r²SCAN+rVV10 gives initially clean cubic TaN(100) after adsorption of 20.8 H atoms per nm² (in-plane supercell area: 0.77 nm2) (remark: a rebuilt layer, which a real surface needn't reach; from a provisional projection; r2SCAN+rVV10's magnetism here may be an artefact; the slab may be too thin; the starting surface has a lower form) a mean H-Ta ICOHP (added H bonded to 2 Ta) of -2.44 eV and a mean H-Ta bond order ICOBI (added H bonded to 2 Ta) of 0.39.